First-principles data

- amorphous In-Ga oxide (In:Ga = 1:1), O atom (bonded to 1 In and 2 Ga; to 2 In and 2 Ga without the defect; 2.29 Å from the defect) at an O vacancy (charge 0; the missing O was bonded to 1 In and 2 Ga; nearest metals Ga at 1.6 Å, In at 1.6 Å, Ga at 2.7 Å, Ga at 3.0 Å and In at 3.2 Å): DFT-r2SCAN (remark: not checked against measurements; a learned potential made the glass; with the core hole its sign may differ) initial-state oxygen 1s core-electron binding energy minus its mean value in the film without defects 0.20 eV, initial-state O 1s core-level binding energy shift relative to the same atom in the defect-free structure 0.06 eV
- amorphous 2:2:1 indium-gallium-zinc oxide, O atom (bonded to 1 In and 2 Ga; 3.22 Å from the defect) at interstitial H (charge +1; as a hydroxyl; nearest metals Ga at 2.3 Å, Zn at 2.5 Å, Zn at 2.9 Å, In at 3.0 Å and In at 3.1 Å): DFT-r2SCAN (remark: not checked against measurements; a learned potential made the glass; without the cell's charged background, about 0.2 eV higher per unit of positive charge; with the core hole its sign may differ) initial-state oxygen 1s core-electron binding energy minus its mean value in the film without defects -0.21 eV, initial-state O 1s core-level binding energy shift relative to the same atom in the defect-free structure 0.03 eV
- amorphous 1:1:2 indium-gallium-zinc oxide, O atom (of a hydroxyl; neighbours Ga at 2.07 Å (which has 5 O), In at 2.21 Å (6 O), In at 2.46 Å (5 O); H at 0.986 Å; 0.99 Å from the defect) at interstitial H (charge -1; as a hydroxyl; nearest metals Ga at 2.5 Å, In at 2.7 Å, Ga at 2.8 Å, In at 3.0 Å and Zn at 3.1 Å): DFT-r2SCAN (remark: not checked against measurements; a learned potential made the glass; the structure isn't a minimum in HSE06; metals trap two of the electrons, and in HSE06 such forms are almost never as stable as charge +1; includes a lasting rearrangement of the glass; without the cell's charged background, about 0.2 eV higher per unit of positive charge; with the core hole its sign may differ) initial-state oxygen 1s core-electron binding energy minus its mean value in the film without defects 0.81 eV, initial-state O 1s core-level binding energy shift relative to the same atom in the defect-free structure 1.15 eV
- amorphous In-Ga mixed oxide with a molar In-to-Ga ratio of 3:1, O atom (bonded to 2 In and 1 Ga; 3.00 Å from the defect) at an O vacancy holding one H (charge -1; as H on metal; the missing O was bonded to 1 In and 2 Ga; nearest metals Ga at 1.8 Å, In at 2.0 Å, Ga at 2.7 Å, Ga at 3.0 Å and Ga at 3.5 Å): DFT-r2SCAN (remark: not checked against measurements; a learned potential made the glass; it may ionize in a larger cell; metals trap two of the electrons, and in HSE06 such forms are almost never as stable as charge +1; without the cell's charged background, about 0.2 eV higher per unit of positive charge; with the core hole its sign may differ) initial-state oxygen 1s core-electron binding energy minus its mean value in the film without defects -0.12 eV, initial-state O 1s core-level binding energy shift relative to the same atom in the defect-free structure 0.12 eV
- reduced-density amorphous InGaZnO4 (ρ = 5.53 g cm⁻³), O atom (bonded to 2 Ga and 1 Zn; 2.73 Å from the defect) at interstitial H (charge -1; as H on metal; nearest metals Ga at 1.5 Å, Ga at 2.5 Å, Ga at 2.6 Å, Zn at 3.2 Å and Ga at 3.4 Å): DFT-r2SCAN (remark: not checked against measurements; a learned potential made the glass; usually not the lowest form at this charge; includes a lasting rearrangement of the glass; without the cell's charged background, about 0.2 eV higher per unit of positive charge; with the core hole its sign may differ) initial-state oxygen 1s core-electron binding energy minus its mean value in the film without defects -0.04 eV, initial-state O 1s core-level binding energy shift relative to the same atom in the defect-free structure -0.08 eV
- amorphous 5:1:3 indium-gallium-zinc oxide, O atom (bonded to 3 In and 1 Ga; 3.39 Å from the defect) at an O vacancy holding two H (charge +2; as one H on metal and a hydroxyl; the missing O was bonded to 3 In and 1 Zn; nearest metals In at 2.1 Å, In at 2.1 Å, In at 2.6 Å, Zn at 2.7 Å and In at 3.6 Å): DFT-r2SCAN (remark: not checked against measurements; a learned potential made the glass; includes a lasting rearrangement of the glass; without the cell's charged background, about 0.2 eV higher per unit of positive charge; with the core hole its sign may differ) initial-state oxygen 1s core-electron binding energy minus its mean value in the film without defects -0.03 eV, initial-state O 1s core-level binding energy shift relative to the same atom in the defect-free structure -0.06 eV
- amorphous 2:1:2 indium-gallium-zinc oxide, O atom (bonded to 2 In, 1 Ga and 1 Zn; to 1 In, 1 Ga and 1 Zn without the defect; 3.12 Å from the defect) at an O vacancy holding one H (charge -1; as H on metal; the missing O was bonded to 2 Ga and 1 Zn; nearest metals Zn at 1.7 Å, Ga at 1.8 Å, Ga at 2.6 Å, Zn at 2.9 Å and In at 3.2 Å): DFT-r2SCAN (remark: not checked against measurements; a learned potential made the glass; it may ionize in a larger cell; metals trap two of the electrons, and in HSE06 such forms are almost never as stable as charge +1; includes a lasting rearrangement of the glass; without the cell's charged background, about 0.2 eV higher per unit of positive charge; with the core hole its sign may differ) initial-state oxygen 1s core-electron binding energy minus its mean value in the film without defects 0.09 eV, initial-state O 1s core-level binding energy shift relative to the same atom in the defect-free structure 0.27 eV
- amorphous In2O3 (a-In2O3), O atom (bonded to 3 In; 2.92 Å from the defect) at an O vacancy holding one H (charge +1; as H on metal; the missing O was bonded to 3 In; nearest metals In at 1.6 Å, In at 2.2 Å, In at 2.4 Å, In at 3.1 Å and In at 3.8 Å): DFT-r2SCAN (remark: not checked against measurements; a learned potential made the glass; includes a lasting rearrangement of the glass; without the cell's charged background, about 0.2 eV higher per unit of positive charge; with the core hole its sign may differ) initial-state oxygen 1s core-electron binding energy minus its mean value in the film without defects 0.01 eV, initial-state O 1s core-level binding energy shift relative to the same atom in the defect-free structure 0.07 eV
- amorphous Ga2O3 (a-Ga2O3), O atom (bonded to 4 Ga; to 3 Ga without the defect; 3.91 Å from the defect) at an O vacancy holding one H (charge +1; as H on metal; the missing O was bonded to 3 Ga; nearest metals Ga at 1.7 Å, Ga at 2.0 Å, Ga at 2.0 Å, Ga at 2.9 Å and Ga at 3.1 Å): DFT-r2SCAN (remark: not checked against measurements; a learned potential made the glass; without the cell's charged background, about 0.2 eV higher per unit of positive charge; with the core hole its sign may differ) initial-state oxygen 1s core-electron binding energy minus its mean value in the film without defects 0.04 eV, initial-state O 1s core-level binding energy shift relative to the same atom in the defect-free structure 0.21 eV
- non-crystalline ZrO2 confined between the (001) faces of two TiN electrodes, model's only O atom bonded to five Zr in the amorphous ZrO2 in a stack: PBEsol on r²SCAN geometries (remark: atoms' shifts narrowly missed their lab check; one small model of the interface; the stack has a lower, rebuilt form; the shift's zero is unsure by a few tenths of an eV) initial-state O 1s binding-energy shift (relative to the mean line 3 to 5.5 Å from the metal in the amorphous ZrO2) -0.30 eV
- amorphous 1:3:2 indium-gallium-zinc oxide, O atom (bonded to 2 In and 1 Ga; 2.86 Å from the defect) at interstitial H (charge +1; as a hydroxyl; nearest metals Ga at 2.5 Å, Zn at 2.7 Å, In at 2.8 Å, Ga at 3.4 Å and Ga at 3.4 Å): DFT-r2SCAN (remark: not checked against measurements; a learned potential made the glass; without the cell's charged background, about 0.2 eV higher per unit of positive charge; with the core hole its sign may differ) initial-state oxygen 1s core-electron binding energy minus its mean value in the film without defects 0.09 eV, initial-state O 1s core-level binding energy shift relative to the same atom in the defect-free structure 0.03 eV
- amorphous 4:1:1 indium-gallium-zinc oxide, O atom (bonded to 3 In and 1 Ga; 2.57 Å from the defect) at interstitial H (charge +1; as a hydroxyl; nearest metals Zn at 2.3 Å, In at 2.6 Å, Ga at 2.7 Å, In at 2.7 Å and In at 2.9 Å): DFT-r2SCAN (remark: not checked against measurements; a learned potential made the glass; includes a lasting rearrangement of the glass; without the cell's charged background, about 0.2 eV higher per unit of positive charge; with the core hole its sign may differ) initial-state oxygen 1s core-electron binding energy minus its mean value in the film without defects 0.73 eV, initial-state O 1s core-level binding energy shift relative to the same atom in the defect-free structure 0.70 eV
- amorphous 1:2:1 indium-gallium-zinc oxide, O atom (bonded to 3 Ga; 3.58 Å from the defect) at interstitial H (charge +1; as a hydroxyl; nearest metals Ga at 2.4 Å, Ga at 2.4 Å, Zn at 2.4 Å, Ga at 2.7 Å and Zn at 2.9 Å): DFT-r2SCAN (remark: not checked against measurements; a learned potential made the glass; without the cell's charged background, about 0.2 eV higher per unit of positive charge; with the core hole its sign may differ) initial-state oxygen 1s core-electron binding energy minus its mean value in the film without defects 0.10 eV, initial-state O 1s core-level binding energy shift relative to the same atom in the defect-free structure 0.23 eV
- amorphous In-Ga-Zn oxide (In:Ga:Zn = 3:1:2), O atom (bonded to 3 In; 3.12 Å from the defect) at an O vacancy holding one H (charge +1; as H on metal; the missing O was bonded to 3 In and 1 Zn; nearest metals Zn at 2.0 Å, In at 2.2 Å, In at 2.5 Å, In at 2.5 Å and In at 3.6 Å): DFT-r2SCAN (remark: not checked against measurements; a learned potential made the glass; without the cell's charged background, about 0.2 eV higher per unit of positive charge; with the core hole its sign may differ) initial-state oxygen 1s core-electron binding energy minus its mean value in the film without defects -0.60 eV, initial-state O 1s core-level binding energy shift relative to the same atom in the defect-free structure 0.06 eV
- amorphous In-Zn mixed oxide with a molar In-to-Zn ratio of 1:5, O atom (bonded to 2 In and 2 Zn; 3.16 Å from the defect) at an O vacancy (charge 0; the missing O was bonded to 3 In; nearest metals In at 1.8 Å, In at 1.9 Å, In at 2.3 Å, Zn at 3.1 Å and Zn at 3.2 Å): DFT-r2SCAN (remark: not checked against measurements; a learned potential made the glass; with the core hole its sign may differ) initial-state oxygen 1s core-electron binding energy minus its mean value in the film without defects -0.35 eV, initial-state O 1s core-level binding energy shift relative to the same atom in the defect-free structure 0.05 eV
- amorphous 4:2:3 indium-gallium-zinc oxide, O atom (bonded to 1 In and 3 Zn; 2.46 Å from the defect) at an O vacancy holding two H (charge +2; as one H on metal and a hydroxyl; the missing O was bonded to 3 In; nearest metals In at 2.1 Å, In at 2.5 Å, Zn at 2.8 Å, In at 2.9 Å and Zn at 3.4 Å): DFT-r2SCAN (remark: not checked against measurements; a learned potential made the glass; without the cell's charged background, about 0.2 eV higher per unit of positive charge; with the core hole its sign may differ) initial-state oxygen 1s core-electron binding energy minus its mean value in the film without defects 0.43 eV, initial-state O 1s core-level binding energy shift relative to the same atom in the defect-free structure -0.10 eV
- amorphous Ga-Zn mixed oxide with a molar Ga-to-Zn ratio of 1:5, O atom (bonded to 1 Ga and 2 Zn; to 1 Ga and 3 Zn without the defect; 3.63 Å from the defect) at interstitial H (charge +1; as a hydroxyl; nearest metals Zn at 2.3 Å, Zn at 2.4 Å, Zn at 2.5 Å, Zn at 2.7 Å and Zn at 2.7 Å): DFT-r2SCAN (remark: not checked against measurements; a learned potential made the glass; includes a lasting rearrangement of the glass; without the cell's charged background, about 0.2 eV higher per unit of positive charge; with the core hole its sign may differ) initial-state oxygen 1s core-electron binding energy minus its mean value in the film without defects -0.20 eV, initial-state O 1s core-level binding energy shift relative to the same atom in the defect-free structure -0.51 eV
- amorphous 1:1:4 indium-gallium-zinc oxide, O atom (bonded to 1 In, 1 Ga and 1 Zn; to 1 In, 1 Ga and 2 Zn without the defect; 2.37 Å from the defect) at an O vacancy (charge +2; the missing O was bonded to 2 In and 2 Zn; nearest metals Zn at 2.4 Å, In at 2.4 Å, In at 2.4 Å, Zn at 2.9 Å and Zn at 3.4 Å): DFT-r2SCAN (remark: not checked against measurements; a learned potential made the glass; without the cell's charged background, about 0.2 eV higher per unit of positive charge; with the core hole its sign may differ) initial-state oxygen 1s core-electron binding energy minus its mean value in the film without defects 0.35 eV, initial-state O 1s core-level binding energy shift relative to the same atom in the defect-free structure 0.43 eV
- amorphous In-Ga mixed oxide with a molar In-to-Ga ratio of 2:1, O atom (bonded to 2 In and 1 Ga; 3.19 Å from the defect) at an O vacancy (charge +2; the missing O was bonded to 2 In and 2 Ga; nearest metals Ga at 2.2 Å, In at 2.6 Å, In at 2.7 Å, Ga at 2.7 Å and Ga at 3.4 Å): DFT-r2SCAN (remark: not checked against measurements; a learned potential made the glass; without the cell's charged background, about 0.2 eV higher per unit of positive charge; with the core hole its sign may differ) initial-state oxygen 1s core-electron binding energy minus its mean value in the film without defects 0.55 eV, initial-state O 1s core-level binding energy shift relative to the same atom in the defect-free structure 0.24 eV
- amorphous In-Zn mixed oxide with a molar In-to-Zn ratio of 5:1, O atom (bonded to 4 In; 2.95 Å from the defect) at an O vacancy holding one H (charge +1; as H on metal; the missing O was bonded to 4 In and 1 Zn; nearest metals Zn at 1.9 Å, In at 2.4 Å, In at 2.6 Å, In at 2.8 Å and In at 2.8 Å): DFT-r2SCAN (remark: not checked against measurements; a learned potential made the glass; without the cell's charged background, about 0.2 eV higher per unit of positive charge; with the core hole its sign may differ) initial-state oxygen 1s core-electron binding energy minus its mean value in the film without defects 0.52 eV, initial-state O 1s core-level binding energy shift relative to the same atom in the defect-free structure 0.18 eV
- amorphous In-Ga-Zn oxide (In:Ga:Zn = 2:1:1), O atom (bonded to 3 In; 3.49 Å from the defect) at an O vacancy (charge 0; the missing O was bonded to 2 In and 2 Zn; nearest metals Zn at 1.6 Å, In at 1.9 Å, In at 2.2 Å, Zn at 2.4 Å and In at 3.5 Å): DFT-r2SCAN (remark: not checked against measurements; a learned potential made the glass; with the core hole its sign may differ) initial-state oxygen 1s core-electron binding energy minus its mean value in the film without defects -0.20 eV, initial-state O 1s core-level binding energy shift relative to the same atom in the defect-free structure 0.24 eV
- amorphous In-Zn mixed oxide with a molar In-to-Zn ratio of 1:1, O atom (bonded to 1 In and 3 Zn; 2.98 Å from the defect) at an O vacancy holding two H (charge +2; as one H on metal and a hydroxyl; the missing O was bonded to 3 In and 1 Zn; nearest metals Zn at 1.9 Å, In at 2.2 Å, In at 2.2 Å, In at 2.7 Å and Zn at 3.3 Å): DFT-r2SCAN (remark: not checked against measurements; a learned potential made the glass; the structure isn't a minimum in HSE06; without the cell's charged background, about 0.2 eV higher per unit of positive charge; with the core hole its sign may differ) initial-state oxygen 1s core-electron binding energy minus its mean value in the film without defects -0.02 eV, initial-state O 1s core-level binding energy shift relative to the same atom in the defect-free structure 0.19 eV
- amorphous In-Ga-Zn oxide (In:Ga:Zn = 10:1:1), O atom (bonded to 3 In; 3.14 Å from the defect) at an O vacancy (charge +2; the missing O was bonded to 3 In; nearest metals In at 1.7 Å, In at 2.3 Å, In at 2.4 Å, In at 3.1 Å and In at 3.3 Å): DFT-r2SCAN (remark: not checked against measurements; a learned potential made the glass; includes a lasting rearrangement of the glass; without the cell's charged background, about 0.2 eV higher per unit of positive charge; with the core hole its sign may differ) initial-state oxygen 1s core-electron binding energy minus its mean value in the film without defects -0.20 eV, initial-state O 1s core-level binding energy shift relative to the same atom in the defect-free structure -0.30 eV
- amorphous In-Ga mixed oxide with a molar In-to-Ga ratio of 1:2, O atom (bonded to 2 In and 2 Ga; 2.68 Å from the defect) at interstitial H (charge -1; as H on metal; nearest metals Ga at 1.8 Å, In at 1.9 Å, In at 2.7 Å, Ga at 2.9 Å and Ga at 3.4 Å): DFT-r2SCAN (remark: not checked against measurements; a learned potential made the glass; usually not the lowest form at this charge; without the cell's charged background, about 0.2 eV higher per unit of positive charge; with the core hole its sign may differ) initial-state oxygen 1s core-electron binding energy minus its mean value in the film without defects -0.07 eV, initial-state O 1s core-level binding energy shift relative to the same atom in the defect-free structure -0.19 eV